LAK on r2SCAN geometries predicts that an O atom (bonded to 2 In and 1 Ga at 1.80 to 2.17 Å) in amorphous InGaZnO4 (cooled at 270 K/ps) (defect-free, quenched sample 2) (remark: such values missed their lab check; a learned potential made the glass) has a ¹⁷O quadrupolar coupling constant C_Q of 4.34 MHz.